crystal  space group  method  remark  mean electron mass [m_e]
Na2ZrBr6  Fm-3m  r2SCAN+D3(BJ)  doubtful  1.28
InGa5Sb6  P3m1  TASK  -  0.03